GGA-PBEsol predicts that Mn8Sn (space group I4/mmm) (+2% uniaxial deformation along [001], cell otherwise fixed) has an average DOS within approximately ±0.2 eV of the Fermi level of 1.194 states/eV per atom, a strain energy per atom of 4.814 meV atom⁻¹ and a uniaxial stress (+ tensile, − compressive) of 6.500 GPa.
HSE predicts that Ti2InSi (space group P4/mmm) has an average DOS within approximately ±0.2 eV of the Fermi level of 0.289 states/eV per atom and an average vF of 6.025 10⁵ m/s.
r²SCAN gives ordered Sn1.5Si1.5Pb (space group P3m1) (lattice parameters set to Sn3Ge2Si3 values) an average DOS within approximately ±0.2 eV of the Fermi level of 0.113 states/eV per atom.
GGA-PBEsol gives Mo3PtB4 (space group Pmmm) (+1% uniaxial strain along [100]) an average DOS within approximately ±0.2 eV of the Fermi level of 0.480 states/eV per atom, a strain energy per atom of 0.796 meV atom⁻¹ and a uniaxial stress (+ tensile, − compressive) of 2.844 GPa.